Calculated properties

structural model 2 of SiO2 on (001)-oriented Si, Si atom (bonded to 3 Si at 2.35 to 2.39 Å; 0.0 Å from the defect's centre; 0.9 Å into the Si from the interface) at a Si dangling bond (backed by three Si, a centre of the Pb family) (charge -1; 0.9 Å into the Si from the interface) in a stack
functional: r2SCAN ΔSCF on HSE06 geometries
remark: atoms' shifts narrowly missed their lab check; one small model of the interface; the frozen core made Si's shifts 12% too large in test molecules
Si 2p binding energy shift with respect to the same atom without the defect: -1.59 eV